crystal	system	theory	remark	result
missing O atom with 2 H atoms added, near the boundary of amorphous Al2O3 on amorphous InGa3Zn2O8	d_int = 1.1 Å (in a-InGa3Zn2O8, from interface #1)	HISS	one site in one model; not checked against measurements	total detachment energy of 2 H to free atoms at unchanged charge state 0 5.41 eV
missing O atom with 2 H atoms added, near the boundary of amorphous HfO2 on amorphous In3GaZn2O8	d_int = 0.0 Å (in a-HfO2, from interface #2)	hybrid DFT (HSE06)	one site in one model; includes a wider rearrangement of the stack; a lower structure may be missing; not checked against measurements	total detachment energy of 2 H to free atoms at unchanged charge state +2 4.98 eV
a Ga vacancy with added 2 H near the interface of amorphous SiO2 on amorphous InGaZnO4 (model 2)	2.4 Å into the amorphous InGaZnO4 from interface 1	hybrid DFT (HSE06)	one site in one model; includes a wider rearrangement of the stack; not checked against measurements	energy required to remove 2 H as free atoms, with E_F at the VBM of amorphous InGaZnO4 10.44 eV
an O vacancy with added 2 H near the interface of amorphous Al2O3 on amorphous SiO2	1.2 Å into the amorphous Al2O3 from interface 1	DFT (r2SCAN)	one site in one model; a nearby site is lower; a lower state of another sort isn't counted; not checked against measurements	total detachment energy of 2 H to free atoms at unchanged charge state 0 5.98 eV; E_b relative to 2 free H atoms (positive if bound), E_F at the CBM of a-Al2O3 5.98 eV